When calcium thioaluminate (CaAl2S4) (P-3m1, no. 164) is calculated with r2SCAN, the net spin moment is 0.00 μ_B/atom.